Calculated properties

tetragonal Dy2Be2GeO7 (space group P-42_1m), at 300 kelvin by DFT-r2SCAN → lattice thermal conductivity within one 100 nm grain (a) 3.1 W/(m K), lattice thermal conductivity within one 100 nm grain (b) 3.1 W/(m K), lattice thermal conductivity within one 100 nm grain (c) 3.0 W/(m K)
tetragonal Sr3AlHO4 (space group I4/mcm), at 300 kelvin by DFT-r2SCAN → lattice thermal conductivity within one 100 nm grain (a) 1.8 W/(m K), lattice thermal conductivity within one 100 nm grain (b) 1.8 W/(m K), lattice thermal conductivity within one 100 nm grain (c) 1.9 W/(m K)
trigonal Cs2Al2Sb2O7 (space group P-3m1), at 300 kelvin by DFT-r2SCAN → lattice thermal conductivity within one 100 nm grain (a) 2.5 W/(m K), lattice thermal conductivity within one 100 nm grain (b) 2.5 W/(m K), lattice thermal conductivity within one 100 nm grain (c) 0.86 W/(m K)
monoclinic MgFeGe2O6 (space group C2/c), at 300 kelvin by r2SCAN+U → lattice thermal conductivity within one 100 nm grain (a) 5.4 W/(m K), lattice thermal conductivity within one 100 nm grain (b) 4.8 W/(m K), lattice thermal conductivity within one 100 nm grain (c) 7.7 W/(m K)
hexagonal K6CoSe4 (space group P6_3mc), at 300 kelvin by r2SCAN+rVV10 → lattice thermal conductivity within one 100 nm grain (a) 0.79 W/(m K), lattice thermal conductivity within one 100 nm grain (b) 0.79 W/(m K), lattice thermal conductivity within one 100 nm grain (c) 0.88 W/(m K)
Ba2MnTiO6 (space group R-3m), at 300 K by r2SCAN+U → lattice thermal conductivity within one 100 nm grain (a) 3.5 W/(m K), lattice thermal conductivity within one 100 nm grain (b) 3.5 W/(m K), lattice thermal conductivity within one 100 nm grain (c) 4.1 W/(m K)
tetragonal Cu2BeSnSe4 (space group I-4), at 600 kelvin by DFT-r2SCAN → lattice thermal conductivity within one 100 nm grain (a) 1.7 W/(m K), lattice thermal conductivity within one 100 nm grain (b) 1.7 W/(m K), lattice thermal conductivity within one 100 nm grain (c) 1.6 W/(m K)
vaterite-type ErBO3 (space group C2/c), at 300 kelvin by DFT-r2SCAN → lattice thermal conductivity within one 100 nm grain (a) 3.0 W/(m K), lattice thermal conductivity within one 100 nm grain (b) 2.7 W/(m K), lattice thermal conductivity within one 100 nm grain (c) 3.5 W/(m K)
orthorhombic CuCoGaO4 (space group Imma), at 600 kelvin by r2SCAN+U → lattice thermal conductivity within one 100 nm grain (a) 7.0 W/(m K), lattice thermal conductivity within one 100 nm grain (b) 7.4 W/(m K), lattice thermal conductivity within one 100 nm grain (c) 6.9 W/(m K)
tetragonal Ga2TeS4 (space group I4/m), at 600 kelvin by r2SCAN+rVV10 → lattice thermal conductivity within one 100 nm grain (a) 2.0 W/(m K), lattice thermal conductivity within one 100 nm grain (b) 2.0 W/(m K), lattice thermal conductivity within one 100 nm grain (c) 2.5 W/(m K)
double perovskite Sr2LuIrO6, at 600 kelvin by DFT-r2SCAN → lattice thermal conductivity within one 100 nm grain (a) 1.8 W/(m K), lattice thermal conductivity within one 100 nm grain (b) 1.8 W/(m K), lattice thermal conductivity within one 100 nm grain (c) 1.8 W/(m K)
tetragonal CuGa5Se8 (space group P-42m), at 300 kelvin by DFT-r2SCAN → lattice thermal conductivity within one 100 nm grain (a) 3.9 W/(m K), lattice thermal conductivity within one 100 nm grain (b) 3.9 W/(m K), lattice thermal conductivity within one 100 nm grain (c) 2.3 W/(m K)
P (space group P-3m1), at 300 K by r2SCAN+rVV10 → lattice thermal conductivity within one 100 nm grain (a) 50 W/(m K), lattice thermal conductivity within one 100 nm grain (b) 50 W/(m K), lattice thermal conductivity within one 100 nm grain (c) 2.6 W/(m K)
Zn2CoO4 (space group P4122), at 600 K by r2SCAN+U → lattice thermal conductivity within one 100 nm grain (a) 3.5 W/(m K), lattice thermal conductivity within one 100 nm grain (b) 3.5 W/(m K), lattice thermal conductivity within one 100 nm grain (c) 3.8 W/(m K)
tetragonal BaDy2PdO5 (space group P4/mbm), at 600 kelvin by DFT-r2SCAN → lattice thermal conductivity within one 100 nm grain (a) 1.6 W/(m K), lattice thermal conductivity within one 100 nm grain (b) 1.6 W/(m K), lattice thermal conductivity within one 100 nm grain (c) 2.0 W/(m K)
orthorhombic MgZrN2 (space group Pnma), at 600 kelvin by DFT-r2SCAN → lattice thermal conductivity within one 100 nm grain (a) 4.9 W/(m K), lattice thermal conductivity within one 100 nm grain (b) 9.9 W/(m K), lattice thermal conductivity within one 100 nm grain (c) 3.9 W/(m K)